Compound; Space group; System; Functional; Remark; Result
Ta6CrRu(100) slab; I4/mmm; thickness t = 6.7 Å; r2SCAN; -; work function 4.66 eV
YCu2Ga2(100) slab; P4/nmm; thickness t = 4.0 Å; r²SCAN+SOC; -; work function 4.15 eV
ordered BaLaSi1.5Ge0.5; Cm; -; MACE-MPA-0 (machine-learned potential); -; "transverse speed of sound in a polycrystal 2.234 km/s; elastic Debye temperature 239.7 K"
ordered Li2BaAs0.5P1.5; Amm2; -; LDA; -; energy of mixing from Li2BaAs2 and Li2BaP2 in the I4/mmm structure 5.013 meV/atom
Fe5Sb4; I4/m; -; PET-OMat-S (machine-learned potential); -; bulk modulus 67 GPa
TiMo3N4; P63/mmc; -; r²SCAN+D3(BJ); -; density of states within about 0.4 eV of the Fermi level 0.440 states/eV per atom
HfTa2Nb2; -; (0001) film, about 10 Å thick (on the ordered crystal's own axes); PBEsol; -; theoretical band gap 0.00 eV
RhTaO4; P2/c; point defect V_{O} (q = 0) (next to 1 Rh and 2 Ta), cell size N_atoms = 48; r2SCAN; -; "mean outward shift of the defect site's first shell of neighbours 0.007 Å; largest shift of a host atom 0.230 Å"
ordered SrBiO2Br0.5Cl0.5; Pm; -; HSE06+BSE; -; "binding energy of the lowest direct exciton 0.912 eV; energy of the lowest bright exciton 4.127 eV; refractive index at 589 nm with excitons 2.172"
Ti3In(111) slab; Pm-3m; thickness t = 7.1 Å; r²SCAN+SOC; -; density of states within about 0.2 eV of the Fermi level 1.848 states/eV per atom
ZrNi2Si2; I4/mmm; Ta substituting for Zr, 1 in 5; SG4; -; substitution energy 1.64 eV
Ca2PtAl3; P63/mmc; point defect Al_{Pt} (q = 0), cell size N_atoms = 36; r2SCAN; -; "mean outward shift of the defect site's first shell of neighbours 0.085 Å; largest shift of a host atom 0.085 Å"
ordered MgZnSn0.5Si0.5O4; C2/m; -; rigid-ion Morse (force field); -; bulk modulus 154 GPa
RbCaCl3; R3c; (11-20) surface, 3.8 Å film; HSE06; -; "mean distance to the nearest neighbour 2.752 Å; distance between the film's outermost nuclei 2.401 Å; shortest distance between two atoms 2.589 Å"
MgCu2In; Fm-3m; -; HSE06; -; theoretical band gap 0.00 eV
FrK2NbO4; I-42m; -; r2SCAN; -; electron effective mass 0.52 electron masses
SrB2C2; I4/mcm; -; LDA; doubtful: it includes the strain energy of another functional's geometry; formation energy -0.32 eV per atom
Ge2SbTe3; P21/m; -; r2SCAN; doubtful: it includes the strain energy of another functional's geometry; formation energy 0.02 eV per atom
scheelite-type scandium orthovanadate; -; point defect Pd_{V}, 1/4 substitution; PBEsol; -; substitution energy 9.02 eV
Sc5TiAs6; C2/m; -; r2SCAN; -; formation energy -1.51 eV per atom
cesium hexabromotungstate(IV); Fm-3m; -; HSE03; -; theoretical band gap 0.00 eV
Nb3ReSe8; -; point defect Bi_{Nb} (site 3 of 3) in a sheet, 1/9 substitution; MACE-MPA-0 (machine-learned potential); -; substitution energy 2.61 eV
Zr4Os; P-1; -; r2SCAN; -; "lattice constant a 3.310 Å; lattice constant b 5.847 Å; lattice constant c 5.848 Å; density 8.853 g/cm³; mean distance to the nearest neighbour 2.827 Å; mean distance from Os to its 8 nearest neighbours 2.827 Å"
Ga3NP2(010) slab; Imm2; thickness t = 10.9 Å; PBEsol; -; surface energy 0.89 J/m²